First-principles data

[HISS] In on Si's site near the interface of pseudomorphic Si0.75Ge0.25 on Si(001), 3.4 Å deep in Si0.75Ge0.25, measured from interface 1 (remark: one site in one model; shallow levels aren't counted): equilibrium charge state with EF = E_VBM of Si0.75Ge0.25 = 0.00 e, most stable defect charge when the Fermi energy is at the bottom of the Si0.75Ge0.25 conduction band = -1 e
[DFT-r2SCAN] SiO2 on Si0.75Ge0.25(110) strained to Si, Si dangling bond (backed by three Si, a centre of the Pb family) with added O near the interface, 0.8 Å into the Si0.75Ge0.25 from interface 2 (remark: one site in one model; shallow levels aren't counted; a lower structure may be missing; the passivant also bonds to other atoms; the defect moves or rebonds away from this site): equilibrium charge state with EF = E_VBM of Si0.75Ge0.25 = 1 e, most stable defect charge when the Fermi energy is at the bottom of the Si0.75Ge0.25 conduction band = 0.00 e
[DFT-HSE06] interstitial H atom close to the interface of HfO2/SiO2 with Si0.75Ge0.25(001) pseudomorphically strained to Si, 0.6 Å into the Si0.75Ge0.25 from interface 1, the upper (001) face of Si0.75Ge0.25 against SiO2, bonded to 2 Si at charge +1, bonded to 1 Si at charge -1 (remark: one site in one model; shallow levels aren't counted; its rebonding leaves an atom further out short of a bond): equilibrium charge state with EF = E_VBM of Si0.75Ge0.25 = 1 e, most stable defect charge when the Fermi energy is at the bottom of the Si0.75Ge0.25 conduction band = -1 e